Computed values

FeSi$_4$P$_4$ in P1 / DFT (r2SCAN) / compression modulus 120 GPa